First-principles data

crystal & system & theory & remark & result \\
\hline
amorphous ternary oxide containing indium and zinc in a mole ratio of 1 to 2 & Zn atom (bonded to 4 O at 1.94 to 2.07 Å), non-defective cell, melt-quench realization 2 & LAK on r2SCAN geometries & such values missed their lab check; a learned potential made the glass & ⁶⁷Zn NMR quadrupolar coupling parameter C_Q -19.6 MHz \\
amorphous indium gallium zinc oxide with an atomic ratio of In:Ga:Zn = 1:3:2 & Zn atom (bonded to 4 O; 3.89 Å from the defect) at an O vacancy (charge 0; the missing O was bonded to 2 Ga and 1 Zn; nearest metals Ga at 1.6 Å, Ga at 1.7 Å, Zn at 1.8 Å, Ga at 3.7 Å and Zn at 3.9 Å) & r2SCAN & such values missed their lab check; a learned potential made the glass & ⁶⁷Zn NMR quadrupolar coupling parameter C_Q -13.2 MHz; asymmetry parameter η of the electric field gradient tensor 0.65 \\
amorphous indium gallium zinc oxide with an atomic ratio of In:Ga:Zn = 1:1:4 & Zn atom (bonded to 4 O at 2.00 to 2.07 Å), non-defective cell, melt-quench realization 1 & r2SCAN with semicore states & such values missed their lab check; a learned potential made the glass & ⁶⁷Zn NMR quadrupolar coupling parameter C_Q 17.3 MHz \\
amorphous InGaZnO4 (cooled at 270 K/ps) & Zn atom (bonded to 4 O; 1.67 Å from the defect) at an O vacancy (charge 0; the missing O was bonded to 1 In, 1 Ga and 2 Zn; nearest metals Zn at 1.7 Å, Zn at 1.7 Å, Ga at 1.7 Å, In at 2.4 Å and In at 3.4 Å) & r2SCAN & such values missed their lab check; a learned potential made the glass; includes a lasting rearrangement of the glass & ⁶⁷Zn NMR quadrupolar coupling parameter C_Q -20.9 MHz; asymmetry parameter η of the electric field gradient tensor 0.45 \\
amorphous indium gallium zinc oxide with an atomic ratio of In:Ga:Zn = 2:1:1 & Zn atom (bonded to 3 O and 1 H; to 5 O without the defect; 1.88 Å from the defect) at an O vacancy holding two H (charge 0; as two H on metals; the missing O was bonded to 2 Ga and 1 Zn; nearest metals Ga at 1.9 Å, Zn at 1.9 Å, Ga at 2.2 Å, Ga at 2.8 Å and In at 3.6 Å) & HSE06 on r2SCAN geometries & such values missed their lab check; a learned potential made the glass; includes a lasting rearrangement of the glass; the sign means little, as η is near 1 & ⁶⁷Zn NMR quadrupolar coupling parameter C_Q -34.1 MHz \\
amorphous indium gallium zinc oxide with an atomic ratio of In:Ga:Zn = 5:1:3 & Zn atom (bonded to 4 O; 3.74 Å from the defect) at an O vacancy (charge +2; the missing O was bonded to 2 In and 1 Zn; nearest metals Zn at 2.0 Å, In at 2.4 Å, In at 2.5 Å, In at 3.4 Å and In at 3.5 Å) & LAK on r2SCAN geometries & such values missed their lab check; a learned potential made the glass; the sign means little, as η is near 1 & ⁶⁷Zn NMR quadrupolar coupling parameter C_Q 20.7 MHz \\
amorphous In-Ga-Zn oxide (In:Ga:Zn = 3:1:1) & Zn atom (bonded to 4 O at 1.92 to 2.01 Å), defect-free, quenched sample 4 & LAK on r2SCAN geometries & such values missed their lab check; a learned potential made the glass & ⁶⁷Zn NMR quadrupolar coupling parameter C_Q -18.3 MHz \\
amorphous In-Ga-Zn oxide (In:Ga:Zn = 4:2:3) & Zn atom (bonded to 4 O at 1.96 to 1.99 Å), defect-free, quenched sample 2 & LAK on r2SCAN geometries & such values missed their lab check; a learned potential made the glass; the sign means little, as η is near 1 & ⁶⁷Zn NMR quadrupolar coupling parameter C_Q 6.9 MHz \\
amorphous ternary oxide containing gallium and zinc in a mole ratio of 1 to 5 & Zn atom (bonded to 4 O; to 5 O without the defect; 3.90 Å from the defect) at an O vacancy holding two H (charge +2; as one H on metal and a hydroxyl; the missing O was bonded to 2 Ga and 1 Zn; nearest metals Ga at 1.4 Å, Zn at 1.9 Å, Ga at 2.3 Å, Zn at 3.6 Å and Zn at 3.6 Å) & r2SCAN & such values missed their lab check; a learned potential made the glass; includes a lasting rearrangement of the glass & ⁶⁷Zn NMR quadrupolar coupling parameter C_Q 25.0 MHz; asymmetry parameter η of the electric field gradient tensor 0.53 \\
amorphous ternary oxide containing indium and zinc in a mole ratio of 1 to 5 & Zn atom (bonded to 4 O; 3.50 Å from the defect) at an O vacancy (charge 0; the missing O was bonded to 4 Zn; nearest metals Zn at 1.7 Å, Zn at 1.9 Å, Zn at 2.1 Å, Zn at 2.8 Å and Zn at 2.9 Å) & LAK on r2SCAN geometries & such values missed their lab check; a learned potential made the glass; it may ionize in a larger cell & ⁶⁷Zn NMR quadrupolar coupling parameter C_Q -20.7 MHz \\
amorphous In-Ga-Zn oxide (In:Ga:Zn = 3:1:2) & Zn atom (bonded to 4 O at 1.88 to 2.02 Å), defect-free, quenched sample 5 & LAK on r2SCAN geometries & such values missed their lab check; a learned potential made the glass; the sign means little, as η is near 1 & ⁶⁷Zn NMR quadrupolar coupling parameter C_Q 16.2 MHz \\
amorphous ternary oxide containing gallium and zinc in a mole ratio of 1 to 1 & Zn atom (neighbours O at 1.95, 2.00 and 2.21 Å; H at 1.58 Å; nearest metal Ga at 3.11 Å; 1.58 Å from the defect) at interstitial H (charge -1; as H on metal; nearest metals Zn at 1.6 Å, Ga at 2.2 Å, Ga at 2.4 Å, Ga at 2.9 Å and Ga at 3.0 Å) & HSE06 on r2SCAN geometries & such values missed their lab check; a learned potential made the glass; usually not the lowest form at this charge & ⁶⁷Zn NMR quadrupolar coupling parameter C_Q 30.0 MHz; asymmetry parameter η of the electric field gradient tensor 0.85 \\
amorphous In-Zn oxide (In:Zn = 1:3) & Zn atom (bonded to 3 O; to 4 O without the defect; 1.72 Å from the defect) at an O vacancy (charge 0; the missing O was bonded to 1 In and 3 Zn; nearest metals Zn at 1.7 Å, In at 1.9 Å, Zn at 2.1 Å, Zn at 2.4 Å and Zn at 3.2 Å) & LAK on r2SCAN geometries & such values missed their lab check; a learned potential made the glass; it may ionize in a larger cell & ⁶⁷Zn NMR quadrupolar coupling parameter C_Q 22.3 MHz \\
amorphous indium gallium zinc oxide with an atomic ratio of In:Ga:Zn = 2:2:1 & Zn atom (bonded to 4 O; 3.82 Å from the defect) at interstitial H (charge -1; as H on metal; nearest metals Zn at 1.9 Å, In at 1.9 Å, In at 2.1 Å, In at 3.2 Å and In at 3.3 Å) & r2SCAN & such values missed their lab check; a learned potential made the glass; usually not the lowest form at this charge & ⁶⁷Zn NMR quadrupolar coupling parameter C_Q -6.1 MHz; asymmetry parameter η of the electric field gradient tensor 0.53 \\
amorphous In-Zn oxide (In:Zn = 1:1) & Zn atom (bonded to 4 O; 2.89 Å from the defect) at interstitial H (charge -1; as H on metal; nearest metals Zn at 1.7 Å, Zn at 1.8 Å, In at 2.8 Å, Zn at 2.9 Å and Zn at 3.1 Å) & LAK on r2SCAN geometries & such values missed their lab check; a learned potential made the glass; usually not the lowest form at this charge & ⁶⁷Zn NMR quadrupolar coupling parameter C_Q 15.9 MHz \\
amorphous In-Ga-Zn oxide (In:Ga:Zn = 2:1:2) & Zn atom (bonded to 4 O at 1.92 to 1.99 Å), defect-free, quenched sample 1 & r2SCAN with semicore states & such values missed their lab check; a learned potential made the glass & ⁶⁷Zn NMR quadrupolar coupling parameter C_Q 17.0 MHz \\
amorphous ternary oxide containing gallium and zinc in a mole ratio of 5 to 1 & Zn atom (bonded to 4 O; to 5 O without the defect; 2.21 Å from the defect) at an O vacancy (charge 0; the missing O was bonded to 2 Ga and 2 Zn; nearest metals Zn at 1.6 Å, Ga at 1.6 Å, Zn at 2.2 Å, Ga at 2.3 Å and Ga at 3.2 Å) & HSE06 on r2SCAN geometries & such values missed their lab check; a learned potential made the glass & ⁶⁷Zn NMR quadrupolar coupling parameter C_Q 13.9 MHz \\
amorphous ternary oxide containing gallium and zinc in a mole ratio of 1 to 2 & Zn atom (bonded to 4 O at 1.92 to 2.00 Å), non-defective cell, melt-quench realization 2 & r2SCAN & such values missed their lab check; a learned potential made the glass & ⁶⁷Zn NMR quadrupolar coupling parameter C_Q 16.8 MHz; asymmetry parameter η of the electric field gradient tensor 0.75 \\
amorphous indium gallium zinc oxide with an atomic ratio of In:Ga:Zn = 5:1:6 & Zn atom (bonded to 4 O; 2.78 Å from the defect) at an O vacancy (charge 0; the missing O was bonded to 1 In, 1 Ga and 2 Zn; nearest metals Ga at 1.7 Å, In at 1.8 Å, Zn at 1.9 Å, Zn at 2.8 Å and Zn at 2.9 Å) & r2SCAN & such values missed their lab check; a learned potential made the glass & ⁶⁷Zn NMR quadrupolar coupling parameter C_Q 25.7 MHz; asymmetry parameter η of the electric field gradient tensor 0.79 \\
amorphous indium gallium zinc oxide with an atomic ratio of In:Ga:Zn = 1:1:2 & Zn atom (bonded to 4 O; 3.18 Å from the defect) at an O vacancy (charge +2; the missing O was bonded to 2 In and 2 Zn; nearest metals Zn at 1.7 Å, In at 2.6 Å, Ga at 3.0 Å, Zn at 3.1 Å and Zn at 3.2 Å) & r2SCAN & such values missed their lab check; a learned potential made the glass; includes a lasting rearrangement of the glass & ⁶⁷Zn NMR quadrupolar coupling parameter C_Q -28.5 MHz; asymmetry parameter η of the electric field gradient tensor 0.82 \\
amorphous In-Ga-Zn oxide (In:Ga:Zn = 2:3:1) & Zn atom (bonded to 4 O; 3.68 Å from the defect) at an O vacancy (charge +2; the missing O was bonded to 1 In and 2 Ga; nearest metals Ga at 2.2 Å, In at 2.3 Å, Ga at 2.4 Å, Ga at 3.4 Å and Zn at 3.5 Å) & r2SCAN & such values missed their lab check; a learned potential made the glass & ⁶⁷Zn NMR quadrupolar coupling parameter C_Q -23.0 MHz; asymmetry parameter η of the electric field gradient tensor 0.62 \\
amorphous In-Ga-Zn oxide (In:Ga:Zn = 2:1:3) & Zn atom (bonded to 4 O; 3.58 Å from the defect) at an O vacancy holding one H (charge -1; as H on metal; the missing O was bonded to 1 In and 2 Zn; nearest metals Zn at 1.9 Å, Zn at 2.2 Å, In at 2.4 Å, In at 2.8 Å and Zn at 3.1 Å) & LAK on r2SCAN geometries & such values missed their lab check; a learned potential made the glass; it may ionize in a larger cell; metals trap two of the electrons, and in HSE06 such forms are almost never as stable as charge +1 & ⁶⁷Zn NMR quadrupolar coupling parameter C_Q -24.4 MHz \\
amorphous ternary oxide containing gallium and zinc in a mole ratio of 2 to 1 & Zn atom (bonded to 4 O at 1.92 to 2.09 Å), non-defective cell, melt-quench realization 1 & r2SCAN with semicore states & such values missed their lab check; a learned potential made the glass & ⁶⁷Zn NMR quadrupolar coupling parameter C_Q 25.6 MHz \\
amorphous indium gallium zinc oxide with an atomic ratio of In:Ga:Zn = 4:1:1 & Zn atom (neighbours O at 1.90, 1.96, 2.02 and 2.08 Å; nearest metal Ga at 2.93 Å; 3.48 Å from the defect) at interstitial H (charge +1; as a hydroxyl; nearest metals Zn at 2.3 Å, In at 2.6 Å, Ga at 2.7 Å, In at 2.7 Å and In at 2.9 Å) & HSE06 on r2SCAN geometries & such values missed their lab check; a learned potential made the glass; includes a lasting rearrangement of the glass & ⁶⁷Zn NMR quadrupolar coupling parameter C_Q -25.0 MHz; asymmetry parameter η of the electric field gradient tensor 0.16 \\